Within HSE06+D3(BJ), the tin platinum telluride SnPt₃Te₈ in No. 164 (+1% biaxial strain in the (0001) plane) is found to have a DOS near E_F (about ±0.4 eV) of 0.279 states/eV per atom.
Within r2SCAN, MoRuCoAl₉ intermetallic in No. 146 is found to have a DOS near E_F (about ±0.4 eV) of 0.311 states/eV per atom, a spin polarization near the Fermi level of -41.96 % and a maximum local spin moment of 1.322 μ_B.
Within PET-OMat-S (machine-learned potential), the hafnium indium gallium nitride Hf₆InGaN in No. 156 is found to have a C44 of 53.54 GPa, a polycrystalline Poisson's ratio ν (Hill average) of 0.301, a longitudinal sound speed in the polycrystalline material of 3.984 km/s, a polycrystalline shear wave velocity of 2.124 km/s and a Debye temperature Θ_D from the average sound velocity of 265.0 K.
Within MS1, TaMnNi₅Rh intermetallic in No. 47 (+0.8% uniaxial strain along [010]) is found to have a magnetization M of 0.7 μ_B/atom.